DFT results

GFN1-xTB (tight binding) run on monoclinic SnSi5Ge6 (space group C2), (010) biaxial strain, ε = -1% (remark: without LO-TO splitting) finished: highest optical phonon frequency at Γ = 350 cm⁻¹
DFT-LDA run on SnSi2C3 (space group I-4m2) (remark: without LO-TO splitting) finished: highest optical phonon frequency at Γ = 814 cm⁻¹
GFN1-xTB (tight binding) run on NbW3S4Se4 (space group P3m1) (remark: without LO-TO splitting) finished: highest optical phonon frequency at Γ = 412 cm⁻¹
DFT-LDA run on orthorhombic AlPS4 (space group I222), (001)-plane biaxial strain: +2.4%, cell clamped out of plane (remark: without LO-TO splitting) finished: highest optical phonon frequency at Γ = 575 cm⁻¹